At the ωB97M-V with measured sublimation enthalpies and rev-vdW-DF2's formation energy of the solid level, the reaction Ni(PF3)4(g) + 2 SiH3N(CH3)2(g) → NiSi2(s) + 2 HN(CH3)2(g) + 4 PF3(g) + 2 H2(g) (remark: this method missed its lab check) shows a heat of reaction at 298 K (ΔH) of 0.35 eV.
According to r²SCAN+rVV10, the band of the symmetric B-H stretch of BH2 bonded to B (one mode per cell) at the reacting site after the step Si-H* + B2H6 → Si-B2H5* + H2 on hydrogen-terminated silicon (100)-(2×1) with one hydrogen atom at each end of every dimer (A_cell = 1.2 nm²) (remark: the product may have lower forms) has a harm. freq. of 2578 cm-1, an anharmonic wavenumber ν̃_anh (Morse approximation) of 2478 cm-1 and a vibrational wavenumber in the harmonic approximation with hydrogen exchanged for deuterium of 1866 cm-1.
According to optB86b-vdW on r²SCAN geometries, interstitial Re in NbSi2 (P6222) (remark: not checked against measurements) has a dissolution energy of Re, referenced to bulk Re of 3.81 eV.
At the HISS level, a Si dangling bond with mixed back-bonding (two O, one Si) near SiO2-covered Si(111) (1.4 Å into the amorphous SiO2 from interface 1, total charge 0, reaction: Si• + NH3 → Si-NH2 + H) (remark: one path at one site in one model; the bonds that change differ from those named; the released atom ends up bonded, not free; only one step of a longer route, starting from an intermediate; not checked against measurements) shows a reverse activation energy of 0.45 eV.
At the r2SCAN level, a Zn atom (bonded to 4 O; 3.32 Å from the defect) at an O vacancy (charge 0; the missing O was bonded to 2 Ga and 1 Zn; nearest metals Ga at 1.2 Å, Ga at 1.7 Å, Zn at 2.7 Å, Ga at 3.1 Å and Zn at 3.3 Å) in amorphous Ga-Zn-O with Ga:Zn = 1:1 (remark: such values missed their lab check; a learned potential made the glass) shows a ⁶⁷Zn quadrupolar coupling constant C_Q of 35.7 MHz and a quadrupole asymmetry parameter η of 0.26.
At the r²SCAN+rVV10 level, a free-standing (111)-cut slab of CaF₂-type CeO2 (Fm-3m) containing 6 cation planes (unterminated 1×2 slab cell, 102 Å², 1 Hf replacing Ce, dopants in the middle of the slab) (remark: not checked against measurements) shows a solution energy (taking up monoclinic HfO2 and giving off fluorite CeO2) of 0.781 eV per Hf and a magnitude of the doping-induced change in the vacuum-level step of 0.00 eV.
According to rev-vdW-DF2, the reaction SiH2Br2* → SiH2Br* + Br* on Mo(321) (remark: it probably has a faster way to split; the saddle is mainly another motion than the bond's breaking; further bonds break past the saddle) has a d_TS(Si-Br), breaking bond of 2.31 Å, an imaginary frequency of the transition state (magnitude, rigid slab) of 17 cm-1, a total net Bader charge of the adsorbed species in the TS geometry of -0.17 e and a zero-point energy correction to the forward activation energy of -0.03 eV.
According to r2SCAN, a Ni substitutional on In (Ni_In) in ZB InP (total spin moment of 3 μB in the 0 charge state and 2 μB in the -1 charge state) has a ΔQ (0/-1) of 2.17 amu^½ Å and a peak atomic displacement for the 0/-1 charge-state pair of 0.12 Å.
At the LAK on r²SCAN geometries level, Pb-doped InGaZnO4 (R3m, 25% of Zn sites substituted, 3.1×10²¹ cm⁻³) (gallium and zinc occupying different crystal layers, neutral dopant superlattice, r2SCAN cell parameters of the undoped host, site symmetry m (C_s), SOC excluded) (remark: not checked against measurements; the host is distorted throughout the cell; the conduction band edge is ill-defined) shows a shift of the lowest split CBM level upon doping of -1.458 eV, a CB-edge spectral weight in the lowest split level of 50 %, a change in energy on doping of the second-lowest level arising from the conduction band edge splitting of 0.994 eV and a spectral weight of the second-lowest level formed by splitting of the conduction band edge E_c of 47 %.
At the HSE06 level, H interstitial near the a-SiO2/β-Ga2O3(-201) interface (5.2 Å into the β-Ga2O3 from interface 2, bonded to 1 O at charge +1, bonded to 2 Ga at charge -1) (remark: one site in one model; the H stays a proton, with its electrons on the stack's own atoms; this method missed its lab check) shows a defect effective U parameter centered on charge state 0 of -1.39 eV.
At the PBEsol at r²SCAN's lattice level, Ga on As's site next to S on As's site in zinc-blende GaAs (F-43m) (charge +1, Cs symmetry, atom: the defect's S, with 4 Ga as neighbours) (remark: the ground state's spin is unsure) shows an Einstein frequency along the stiffest axis (all other atoms fixed, 64-site supercell, single k-point) of 248 cm-1.
According to PBEsol on HSE06 geometries, a pair made of an In substitutional on Ga and a Mn substitutional on Ga (In_Ga–Mn_Ga) in wurtzite GaN (charge state +1, total spin 3/2, approximate point group C1) has a summed spin population Σρ(Ga) of 0.13 electrons, a summed spin population Σρ(In) of 0.01 electrons, a summed spin population Σρ(Mn) of 2.69 electrons and a summed spin population Σρ(N) of 0.16 electrons.
According to ωB97M-V/SMD//B3LYP-D4, the formation of Sn(OH)(CH3)2(OP(O)(OH)2) and Sn(OH)3(CH3) from Sn(OH)(CH3)2(OSn(OH)2(CH3)) and H3PO4 in water (1 M undissociated species in pure water, implicit solvent only) (remark: checked against only a few measurements) has a free energy of reaction ΔG_r (T = 25 °C) of -44.8 kJ/mol and a ΔE_elec of reaction of -35.9 kJ/mol.
According to LAK on r²SCAN geometries, a Zn atom (neighbours O at 1.89, 1.96, 2.00 and 2.11 Å; nearest metal Zn at 3.19 Å; 2.59 Å from the defect) at interstitial H (charge +1; as a hydroxyl; nearest metals Zn at 2.4 Å, Zn at 2.6 Å, Ga at 2.6 Å, In at 2.8 Å and Ga at 2.8 Å) in amorphous mixed oxide of indium, gallium and zinc in the atomic proportions 1:1:2 (remark: such values missed their lab check; a learned potential made the glass) has a ⁶⁷Zn quadrupolar coupling constant C_Q of 22.6 MHz and a quadrupole asymmetry parameter η of 0.73.
According to r2SCAN, an Au interstitial defect (Au_i) in HfO2 (#137) (remark: this charge state isn't settled) has a shortest Au–O bond length, q = +4 of 1.98 Å, a shortest Au–O bond length, q = +3 of 1.97 Å, a shortest Au–O bond length, q = +1 of 2.27 Å, a shortest Au–O bond length, q = 0 of 2.28 Å, a shortest Au–O bond length, q = -1 of 2.51 Å and a shortest Au–O bond length, q = -2 of 2.46 Å.
At the HSE06 level, an O vacancy in the interfacial region of orthorhombic HfO2(100) on amorphous Al2O3 (5.8 Å from interface 2 on the orthorhombic HfO2 side, site coordinated by 3 Hf) (remark: one site in one model; this method missed its lab check) shows a Fermi contact coupling of 177Hf at the atom carrying the most spin, charge state +1 of 187.8 MHz.